Calculated properties

1. BaNi4O8 (R-3m): r2SCAN+U E_f -1.2 eV per atom